Calculated properties

ZrTaC2 (space group R-3m) / r²SCAN / superconducting critical temperature Tc at μ* = 0.10 6.3 K / superconducting critical temperature Tc at μ* = 0.16 2.5 K